DFT results

cubic ordered HgTe0.25S0.75 [P-43m] / Stillinger-Weber (force field) / bulk modulus 60 GPa
hexagonal CoPd (11-20) [P-6m2], 5.3 Å slab / DFT (PBE) (remark: doubtful: it includes the strain energy of another functional's geometry) / surface energy 1.91 J/m²
monoclinic MgCdZnO3 [Cm], neutral O monovacancy (VO) (next to 2 Cd, 1 Mg and 1 Zn), relative to the pure elements, supercell of 36 atoms / DFT (PBEsol) / formation energy 3.00 eV
tetragonal ThSiO4 [I41/amd] / MACE-MPA-0 (machine-learned potential) / elastic constant C44 57.00 GPa / Poisson's ratio (Hill average) 0.328 / longitudinal speed of sound in a polycrystal 6.048 km/s / transverse speed of sound in a polycrystal 3.061 km/s / elastic Debye temperature 426.1 K
SrCd2P2, (0001)-oriented film, thickness: approx. 15 Å, indexing: ordered cell, substitution: Mg for outermost Cd / DFT (PBE) / electron affinity 2.73 eV
Ba3GaN3, (0001)-oriented film, thickness: approx. 8 Å, indexing: ordered cell, substitution: Sc for outermost Ga / HSE06 hybrid DFT / calculated smallest direct gap 1.438 eV
hexagonal ZnS (11-20), 7.6 Å slab / DFT (PBEsol) / surface energy 0.47 J/m²
Si8GeCSn6 [Cm] / RPBE / density of states within about 0.4 eV of the Fermi level 0.210 states/eV per atom
L12 PdAu3 (111), 7.0 Å slab / EAM (force field) / surface energy 1.05 J/m²
full-Heusler Co2MnGa, substitutional Ti impurity at the Mn site (TiMn), 1/8 substitution / r2SCAN meta-GGA / density of states within about 0.4 eV of the Fermi level 0.606 states/eV per atom / spin polarisation near the Fermi level 17.93 % / net spin moment of the cell 31.82 μB / largest spin moment on one atom 3.020 μB
RuTi, (110)-oriented film, ~9 Å thick / DFT (PBE) / work function 4.55 eV
orthorhombic CdZnSiO4 [I212121], substitutional In impurity at the Si site (InSi), 1/4 substitution / MACE-MPA-0 (machine-learned potential) / substitution energy 5.82 eV
tetragonal CaPbMo2O8 [I-4], neutral Cu in an interstitial position (Cu_i), relative to the pure elements, supercell of 24 atoms / r2SCAN meta-GGA / formation energy 3.14 eV
GaAl2PAs2 [P3m1], neutral Al vacancy (next to 1 As and 3 P), 24-atom cell, from the pure elements / DFT (PBEsol) (remark: doubtful) / formation energy 4.35 eV
trigonal ordered WS1.5Se0.5 [P3m1] / r2SCAN+rVV10 / calculated widest gap near the Fermi level 0.918 eV / calculated gap between filled and empty levels 0.918 eV
tetragonal Na3PSe4 (100) [P-421c], 7.4 Å slab / PET-OMAD-S (machine-learned potential) / surface energy 0.26 J/m²
trigonal ordered Hf0.25Zr0.75Se2 [P-3m1] / PBE+D3(BJ) (remark: doubtful: the gap is so narrow that the bands may be crossed or inverted) / calculated band gap 0.06 eV
orthorhombic TaNbO5 [Amm2] / DFT (PBE) / volume 14.1 Å³ per atom
rhombohedral Cd2HgZn2S5 (11-20) [R3m], 6.1 Å slab / MACE-MPA-0 (machine-learned potential) / surface energy 0.31 J/m²
monoclinic KYC4 [C2/m] / DFT (PBE) (remark: without LO-TO splitting) / highest zone-center phonon frequency 1863 cm⁻¹
orthorhombic In3PAsSb (100) [Imm2], 8.7 Å slab / HSE06 hybrid DFT / calculated band gap 1.27 eV
orthorhombic KLiAu2S2 (010) [Amm2], 11.7 Å slab / DFT (PBE) (remark: doubtful: the cells may differ in a second way, such as a distortion that only some of them made, so their differences needn't come from the stated change) / surface energy -0.01 J/m²
monoclinic ordered Hf0.5Ti0.5O2 (010) [Pc], 10.5 Å slab / DFT (PBEsol) / surface energy 0.78 J/m²
monoclinic ZnWO4 [P2/c] / DFT (PBEsol) / calculated widest gap near the Fermi level 2.802 eV / calculated gap between filled and empty levels 2.802 eV